DFT results

compound; space group; system; method; remark; result
SiH4 on acac-precovered Rh(211) (1.7 acac/nm²); -; 1.78 nm² cell, acac: acetylacetonate; RPBE//rev-vdW-DF2; "the same calculation in rev-vdW-DF2 missed its lab check on clean surfaces; an adsorbed state may be short-lived; only a state on top of the layer, and a chemisorbed one may have been missed; it may split as it lands"; adsorption energy E_ads (negative = bound) 0.11 eV
α-Al2O3; R-3c; F_O-Zr_Al, charge +1, spin 1/2, about C1 symmetry, nucleus: Al with 6 O at 1.83 to 1.98 Å, 3.56 Å from the atom with the most spin; DD-PBE0 on HSE06 geometries; -; "quadrupole coupling constant CQ(²⁷Al) -3.15 MHz; spin density integrated over the atom's Voronoi cell 0.003 electrons"
layer of atomic H on the Si-terminated hexagonal MoSi2(10-11) surface; -; H areal density 9.8 atoms nm⁻²; rev-vdW-DF2; this method missed its lab check on pure metals; average adsorption energy per H atom with respect to ½ H2(g), negative for exothermic adsorption -0.28 eV
(10-10) surface of AlN with one OH group bound to each outermost aluminum atom and one hydrogen atom to each outermost nitrogen atom; -; "C atom (in C6H18N3Ti; bonded to 3 H and N; one of 6 alike) of the adsorbed product of the step O-H* + Ti(NMe2)4 → O-Ti(NMe2)3* + HNMe2, adsorption density 1.08 nm⁻²"; r2SCAN+rVV10; "the surface is metastable, as it has a lower form; the product may have lower forms"; "length of the shortest carbon–hydrogen bond 1.09 Å; largest bonded C–H distance 1.10 Å; d_C-N 1.45 Å; height along the surface normal, measured from the adsorbate-free slab's topmost heavy atom 3.3 Å"
OCH3-terminated α-cristobalite SiO2(101) at 4.9 OCH3 nm⁻²; -; etch step (*O)3Si(OCH3) + H2O(g) → (*O)2Si(OCH3)(OH) + *OH (H2O breaking the Si-O back bond), 1.63 nm² supercell; HSE06-D3(BJ)//r2SCAN+rVV10; r2SCAN+rVV10 missed its lab check on barriers; "intrinsic activation barrier (referenced to the adsorbed reactants) 1.80 eV; relative TS energy (separated reactants = 0) 1.41 eV; Ea (reverse) 1.09 eV"
Ag monomer on Au(111); -; -; transition-state theory on RPBE with r2SCAN+rVV10's prefactor; "the same calculation in r2SCAN+rVV10 missed its lab check on barriers; only a scale, as the barrier is under 3 kT"; "single-path hopping rate in the most favourable direction at 25 °C 8.9e+10 s⁻¹; single-path hopping rate in the most favourable direction at 100 °C 1.6e+11 s⁻¹; single-path hopping rate in the most favourable direction at 250 °C 3.1e+11 s⁻¹; single-path hopping rate in the most favourable direction at 400 °C 4.4e+11 s⁻¹"
HF2⁻-mediated Si–Ge bond scission in the SiGe model cluster SiH2(GeH3)-GeH3 in water; -; no extra explicit H2O, [etchant] = 1 M, associative mechanism; PBE0-D3(BJ)/SMD//B3LYP-D4; "this method missed its lab check; with so few waters the separated reactants lie too high, so the etchant seems too reactive"; "Gibbs energy change ΔG for forming the prereaction complex from the separated reactants at 25 °C 26.3 kJ mol⁻¹; ΔG‡(TS1) vs. separated reactants (Si–F formation, 25 °C) 69.9 kJ mol⁻¹; G_rel of the 1st intermediate (adduct, T = 25 °C, referenced to separated reactants) 57.5 kJ mol⁻¹; ΔG(isolated reactants → transition state 2) for cleavage of the Si–Ge bond at 25 °C 71.3 kJ mol⁻¹; free energy of intermediate 2, with the bond cleaved and a new group on the centre, relative to the isolated reactants at 25 °C 62.3 kJ mol⁻¹; ΔG(TS3, H transfer) vs. separated reactants at 25 °C 67.0 kJ mol⁻¹"
freestanding (111)-oriented nonpolar Pbcn Hf0.5Zr0.5O2 thin film with a thickness of 5 cation layers; -; hkl relative to a 4.9 Å × 5.7 Å × 5.2 Å cell, alternating Hf and Zr cation planes, each surface covered with 1 HF per 48 Å² cell; r2SCAN+rVV10; "not checked against measurements; it may have no barrier to the lower form; only metastable"; "tensile (+) or compressive (−) surface stress along the cell's 7.18 Å axis 1.34 N/m; surface stress perpendicular to the 7.18 Å cell edge (tensile positive) 1.51 N/m; magnitude of the surface shear stress along the 7.18 Å cell edge 0.62 N/m"
the aqueous cleavage of the Si-O bond of SiF3-OSi(OH)3 (a cluster model of SiO2) by OH⁻; -; 4 further explicit waters, etchant at 1 mol/L, associative path; ωB97M-V/C-PCM//B3LYP-D4; this method missed its lab check; "Gibbs energy change ΔG for forming the prereaction complex from the separated reactants at 25 °C -31.9 kJ mol⁻¹; G_rel of the 1st intermediate (adduct, T = 25 °C, referenced to separated reactants) -33.5 kJ mol⁻¹; Gibbs free energy change from the isolated reactants to the second transition state (involving 2 H transfers) at 25 °C -32.1 kJ mol⁻¹; ΔG of the second intermediate vs. separated reactants (adduct, 25 °C) -91.3 kJ mol⁻¹; ΔG‡ for Si-O bond formation via TS3 measured from the separated reactants at 25 °C -56.4 kJ mol⁻¹; Gibbs free energy of the third intermediate (adduct) relative to the separated reactants at 25 °C -66.0 kJ mol⁻¹"
amorphous In-Ga-Zn oxide (In:Ga:Zn = 3:2:1); -; "nearest metal to an H on metal at an O vacancy holding one H (charge -1; with two electrons trapped on metals)"; LAK ΔSCF on r2SCAN geometries; "not checked against measurements; a learned potential made the glass; without the cell's charged background, about 0.2 eV higher per unit of positive charge; most sites may ionize in a larger cell; some sites include a lasting rearrangement of the glass; most sites are probably less stable than at charge +1"; "min. ΔBE(In 3d) (12 In sites, vs. mean In BE of the defect-free film) -0.41 eV; maximum ΔEB(In 3d) over 12 In-occupied sites, referenced to the mean for In in the defect-free film 0.55 eV; In 3d core-level shift (CLS) from the mean In 3d binding energy of the defect-free film, averaged over the 9 sites with 4 O and 1 H nearest neighbours -0.09 eV; In 3d core-level shift (CLS) from the mean In 3d binding energy of the defect-free film, averaged over the 3 sites with 5 O and 1 H nearest neighbours -0.31 eV; average Zn 2p chemical shift at 4 zinc sites from the mean zinc binding energy in the defect-free film -0.04 eV; min. ΔBE(Zn 2p) (4 Zn sites, vs. mean Zn BE of the defect-free film) -0.43 eV"
W on Ni's site in amorphous Ni55W45; -; mean over sites; RPBE on r2SCAN geometries; "not checked against measurements; a learned potential made the glass; only 1 site gave a value; sites were chosen for an easy hop of the host's atom"; vacancy exchange barrier with a neighboring Ni vacancy 0.26 eV
Cl-terminated Si0.5Ge0.5(100)-(2×1) with one Cl per dimer atom; -; "etch step (*Si)GeCl3 + *Ge-Cl → *Si + *Ge + GeCl4(g) (GeCl4 leaving, with a neighbour's Cl; once the site has reacted with 2 Cl2), at the Ge that starts bonded to Cl at 2.18, Cl at 2.18, Cl at 2.19, Cl at 2.78 and Si at 2.53 Å, whose 2.53 Å bond breaks, 1.22 nm² cell"; r2SCAN+rVV10; "includes the strain of a crowded layer; may include the relief of strain in an etched pit; one random arrangement of the alloy"; post-reaction outward dipole of the simulation cell minus that of the pre-reaction surface (any gas-phase product excluded) 0.22 e Å
Al1 C1 Ti2; P63/mmc; Cl bound to the C vacancy, C vacancy creation plus Cl insertion beside 6 Ti, chemical potentials set by Cl2 gas and pure carbon; PBEsol on rescaled r2SCAN geometries; not checked against measurements; "dissolution energy neglecting zero-point vibrations 1.20 eV; E_sol incl. r2SCAN ZPE 1.25 eV"
C(O)CCCHCHCH ring adsorbed on Ir(100); -; -; r2SCAN+rVV10//rev-vdW-DF2; the same calculation in rev-vdW-DF2 missed its lab check; E_form (ref. H2O(g), CH4(g), H2(g)) 6.94 eV
Ba1 O3 Ti1; P4mm; (101) cleavage, tetragonal perovskite structure, cleaved between planes 0.05 Å apart, O-terminated on both sides; r2SCAN; in r2SCAN the structure is unstable, or nearly so, even before it's strained; "energy per unit area to pull the two half-crystals rigidly apart by 0.15 Å 0.101 J/m^2; energy per unit area to pull the two half-crystals rigidly apart by 0.3 Å 0.347 J/m^2; energy per unit area to pull the two half-crystals rigidly apart by 0.45 Å 0.670 J/m^2; energy per unit area to pull the two half-crystals rigidly apart by 0.6 Å 1.024 J/m^2; energy per unit area to pull the two half-crystals rigidly apart by 0.8 Å 1.495 J/m^2; energy per unit area to pull the two half-crystals rigidly apart by 1.05 Å 2.031 J/m^2"
a Ga vacancy near the interface of SiO2 on the polar faces of Al0.25Ga0.75N; -; 3.2 Å into the Al0.25Ga0.75N from interface 1, the metal face, (0001), of Al0.25Ga0.75N against SiO2, at a site bonded to 4 N; HSE06; "one site in one model; this method missed its lab check"; "thermodynamic charge-state transition energy (0/-1) from the valence band top of Al0.25Ga0.75N 1.57 eV; depth of the (0/-1) level below the Al0.25Ga0.75N conduction band minimum 2.15 eV; (0/-1) charge transition level above the a-SiO2 VBM 2.50 eV; EC − Et (0/-1, a-SiO2) 4.97 eV; thermodynamic charge-state transition energy (-1/-2) from the valence band top of Al0.25Ga0.75N 2.03 eV; depth of the (-1/-2) level below the Al0.25Ga0.75N conduction band minimum 1.69 eV"